First-principles data

DFT (r2SCAN) predicts that LiSrP (Pnma, orthorhombic) has a magnetization M of 0.0 Bohr magnetons per atom.

DFT (r2SCAN) predicts that InAlN$_{2}$ (Pna2$_{1}$, orthorhombic) has a magnetization M of 0.0 Bohr magnetons per atom.

DFT (r2SCAN) predicts that Ca$_{2}$PdSnO$_{6}$ (P2$_{1}$/m, monoclinic) has a magnetization M of 0.0 Bohr magnetons per atom.

DFT (r2SCAN) gives BeSi$_{2}$O$_{5}$ (Pnma, orthorhombic) a magnetization M of 0.0 Bohr magnetons per atom.

r²SCAN+rVV10 predicts that Al5BiP4 (Pna21) has a magnetization M of 0.0 Bohr magnetons per atom.

DFT (r2SCAN) gives Fe9Al13Ge2 (C2/m) a magnetization M of 0.0 Bohr magnetons per atom.

DFT (r2SCAN) gives Al$_{2}$ZrO$_{5}$ (P$\bar{1}$, triclinic) a magnetization M of 0.0 Bohr magnetons per atom.

r²SCAN+U predicts that NiFe$_{2}$SiO$_{6}$ (C2/m, monoclinic) has a magnetization M of 0.0 Bohr magnetons per atom.

DFT (r2SCAN) predicts that Sr2TiSiO6 (Fm-3m) has a magnetization M of 0.0 Bohr magnetons per atom.

DFT (r2SCAN) predicts that Ti3Ir8Ga (P4/mmm) has a magnetization M of 0.0 Bohr magnetons per atom.

DFT (r2SCAN) gives GaB (P$\bar{1}$, triclinic) a magnetization M of 0.0 Bohr magnetons per atom.

DFT (r2SCAN) gives TiMo$_{4}$Ga$_{2}$ (Pmmm, orthorhombic) a magnetization M of 0.0 Bohr magnetons per atom.